Computed values

| formula | case | theory | remark | result |
|---|---|---|---|---|
| reaction HCOOH* → HCO* + OH* on Rh(111) precovered with 2.5 Me-amd per nm² | 1.57 nm² cell, Me-amd: N,N'-dimethylacetamidinate | optB88-vdW//rev-vdW-DF2 | not checked against measurements | reaction energy (each species adsorbed separately) -0.02 eV |
| amorphous Si₃N₄ with F and NH surface densities of 4.3 and 4.3 nm⁻², respectively | etch step (*N)SiF3 + CHF3(g) → *N(CHF2) + SiF4(g) (CHF3 breaking the last Si-N back bond; once the site has reacted with 2 HF), four-coordinate Si site, Si-F = 1.57/1.58/1.58 Å and Si-N = 1.67 Å in the initial state, 1.67 Å bond dissociates, 1.16 nm² periodic cell | rev-vdW-DF2//r2SCAN+rVV10 | not checked against measurements; its edge-sharing tetrahedra may be unusually reactive; one patch of a glass that a learned potential made; one site of one small amorphous model; the surface is metastable, as it has a lower form | reaction energy (from the separated reactants to the separated products) -0.62 eV; reaction energy (from the separated reactants to the adsorbed products, before desorption) -0.90 eV; desorption energy of the gaseous product 0.28 eV |